Mo7Hf (Im-3m, cubic) was studied in r2SCAN (remark: metallic, and in good metals electrons carry most of the heat), where its B/G ratio equals 2.27, its longitudinal sound velocity equals 5.98 km/s, its transverse sound velocity equals 3.15 km/s, its Debye sound velocity vD equals 3.53 km/s, its Debye characteristic temperature equals 416 K and its κph,min equals 1.1 W/(m·K). LaScP2O8 (P-3m1, trigonal) was studied in r2SCAN, where its B/G ratio equals 2.27, its longitudinal sound velocity equals 7.03 km/s, its transverse sound velocity equals 3.70 km/s, its Debye sound velocity vD equals 4.14 km/s, its Debye characteristic temperature equals 519 K and its κph,min equals 1.4 W/(m·K). Ru5Ta3B2 (P4/mbm, tetragonal) was studied in r2SCAN (remark: metallic, and in good metals electrons carry most of the heat), where its B/G ratio equals 1.76, its longitudinal sound velocity equals 6.32 km/s, its transverse sound velocity equals 3.59 km/s, its Debye sound velocity vD equals 3.99 km/s, its Debye characteristic temperature equals 502 K and its κph,min equals 1.3 W/(m·K). Within r2SCAN, W2O11P2 (P21/m, monoclinic) is found to have a B/G ratio of 1.35, a longitudinal sound velocity of 4.92 km/s, a transverse sound velocity of 3.00 km/s, a Debye sound velocity vD of 3.31 km/s, a Debye characteristic temperature of 421 K and a κph,min of 1.1 W/(m·K).